r²SCAN gives intermetallic La2CuAg2 (Amm2) an ε2^inter(3 eV) of 7.9 and an ε2^inter(5 eV) of 5.3.